ZnF<sub>2</sub> (110) surface, ligand transfer F* + HCl → Cl* + HF, which hands Cl to a top Zn atom (originally bonded to 5 F), A = 1.65 nm² per surface cell / r2SCAN+rVV10 / product-state length of the new Cl-Zn bond 2.60 Å